Calculated properties

TiRuC in Pmn21 by BEEF-vdW => formation energy per atom -0.43 eV atom⁻¹
ZrIn6 in #225 by HSE06 => formation energy per atom -0.14 eV atom⁻¹
Cd3Pt6CoNi2 in #12 by r²SCAN => formation energy per atom -0.17 eV atom⁻¹
ScCo3B in #221 by BEEF-vdW => formation energy per atom -0.36 eV atom⁻¹
VRu3B in #221 by PBEsol => formation energy per atom -0.03 eV atom⁻¹
NaInZrSe3 in #11 by HSE06 => formation energy per atom -1.18 eV atom⁻¹
YLa2Ga3 in P4/mmm by r2SCAN+SOC => formation energy per atom -0.65 eV atom⁻¹
Cd2Mn5Te7 in #160 by PBEsol (remark: not the ground state) => formation energy per atom 0.00 eV atom⁻¹
Hf2InN in #166 by SOGGA => formation energy per atom -1.16 eV atom⁻¹
TiFeNiAl in #216 by HSE06 (remark: doubtful: it includes the strain energy of another functional's geometry) => formation energy per atom -0.42 eV atom⁻¹
ZrTiPd in P4/nmm by PBEsol => formation energy per atom -0.46 eV atom⁻¹
Si2TeS3 in #5 by PBEsol => formation energy per atom -0.47 eV atom⁻¹
CoPt in #51 by PET-OMat-S (machine-learned potential) (remark: not the ground state) => formation energy per atom -0.09 eV atom⁻¹ [observed: CoPt (P4/mmm): formation enthalpy = -0.139 eV/atom (ordered)]
Mg6AuZn in I4/mmm by PBEsol => formation energy per atom -0.17 eV atom⁻¹
Y2In3Ga3N8 in #156 by r²SCAN => formation energy per atom -0.59 eV atom⁻¹
PbSnSe2 in P4/nmm by r²SCAN => formation energy per atom -0.54 eV atom⁻¹
Cd3Zn2Se4Te in #44 by optB88-vdW (remark: doubtful: it includes the strain energy of another functional's geometry) => formation energy per atom -0.58 eV atom⁻¹
TaNi6In in #123 by PBEsol => formation energy per atom -0.28 eV atom⁻¹
C7Si9 in R3m by SG4 (remark: doubtful: it includes the strain energy of another functional's geometry) => formation energy per atom 0.42 eV atom⁻¹
MgLaNO in #26 by SevenNet-0 (machine-learned potential) => formation energy per atom -1.96 eV atom⁻¹
LuCoIn5 in P4/mmm by r2SCAN+rVV10 => formation energy per atom -0.27 eV atom⁻¹
BaAuSi2Ge in #107 by r2SCAN+D3(BJ) => formation energy per atom -0.42 eV atom⁻¹
Ca6PtAg in Amm2 by HSE06 => formation energy per atom -0.38 eV atom⁻¹
ScInPbI6 in P312 by r²SCAN => formation energy per atom -1.16 eV atom⁻¹